Simulation summary

## C13H16O in Cc
r²SCAN+rVV10 shifted to the HSE06 gap results
photon energy at which the direct absorption coefficient reaches 1 μm⁻¹: 5.26 eV
calculated blueshift of the absorption onset from the bandgap: 0.24 eV
photon energy at which the direct absorption coefficient reaches 10 μm⁻¹: 5.31 eV
α_dir(589 nm): 0.00 per μm
ideal solar cell efficiency for a 0.5 μm thick absorber with direct absorption only: 0.0 %